[optB88-vdW] indium in I4/mmm, (001) surface plane, 4.6 Å film: theoretical band-gap energy = 0.0 eV; vs experiment: bulk In (I4/mmm): band gap 0 eV (a metal, no gap)
[r2SCANh] Hf2TiSiO8 in I-4m2: theoretical band-gap energy = 5.3 eV